Calculated properties

With anisotropic Eliashberg theory in r2SCAN, we obtain for the scandium zirconium nitride ScZrN (P-6m2) a superconducting temperature by anisotropic Eliashberg theory in r2SCAN, with any correction for spin-orbit coupling of 3.0 K.

Calculations on Y3InN2 (P63/mmc) with anisotropic Eliashberg theory in r2SCAN yield a superconducting temperature by anisotropic Eliashberg theory in r2SCAN, with any correction for spin-orbit coupling of 3.6 K.